Calculated properties

[DD-PBE0 on HSE06 geometries] zinc-blende GaP (space group F-43m), Mg-Mg pair (Mg_{Ga}–Mg_{Ga}), charge -1, spin 1/2, about C2v symmetry, nucleus: P with 4 Ga at 2.35 to 2.37 Å, 3.76 Å from the atom with the most spin, mean of 4 alike (remark: probably depends on the cell's size; the isotropic part lacks core polarization): ³¹P isotropic hyperfine interaction a_iso = 4.36 MHz, dipolar ³¹P hyperfine coupling T (A∥ = A_iso + 2T) = 10.1 MHz
[PBEsol on HSE06 geometries] cubic InP (space group F-43m), P-P pair (P_{In}–P_{In}), charge -1, spin 1/2, about C1 symmetry, nucleus: P with 2 P at 2.23 to 2.24 Å, part of the defect and with the most spin (remark: this charge is never the stable one; the isotropic part lacks core polarization; in a test radical the isotropic part was over 25% off the all-electron value): ³¹P isotropic hyperfine interaction a_iso = 423 MHz, dipolar ³¹P hyperfine coupling T (A∥ = A_iso + 2T) = 110 MHz